bixbyite In$_2$O$_3$ in Ia$\bar{3}$, no. 206, substitutional Bi impurity at the In site (site 1 of 2), 1 in 16 | SOGGA11 | theoretical widest gap near the Fermi level 1.285 eV | theoretical gap between filled and empty levels 1.285 eV; vs experiment: undoped In2O3 (bixbyite, Ia-3): optical gap 3.71 eV
ordered Cd$_{0.25}$Zn$_{0.75}$Te in P$\bar{4}$m2, no. 115 | r²SCAN-L | theoretical widest gap near the Fermi level 1.377 eV | theoretical gap between filled and empty levels 1.377 eV
CaIPSr in R3m, no. 160, substitutional Cd impurity at the Ca site, 1 in 7 | SG4 | theoretical widest gap near the Fermi level 1.441 eV | theoretical gap between filled and empty levels 1.441 eV
F$_6$TiZn in Fm$\bar{3}$m, no. 225 | PBEsol | theoretical widest gap near the Fermi level 4.328 eV | theoretical gap between filled and empty levels 4.328 eV
Al$_3$GaIn$_3$P$_7$ in Cm, no. 8, neutral missing In atom (site 3 of 3), 42-atom cell | LDA | theoretical widest gap near the Fermi level 0.550 eV | theoretical gap between filled and empty levels 0.000 eV
wurtzite-derived N$_2$SiZn, substitutional Te impurity at the Zn site, 1 in 8 | HSE06 | theoretical widest gap near the Fermi level 2.252 eV | theoretical gap between filled and empty levels 2.252 eV
Br$_2$CoH$_4$O$_2$ in C2/m, no. 12 | PBEsol+SOC | theoretical widest gap near the Fermi level 0.624 eV | theoretical gap between filled and empty levels 0.278 eV
Al$_2$As$_3$Ga$_5$P$_4$ in R3m, no. 160, substitutional Cd impurity at the Al site (next to 1 As and 3 P), 1 in 6 | mTASK | theoretical widest gap near the Fermi level 1.940 eV | theoretical gap between filled and empty levels 0.000 eV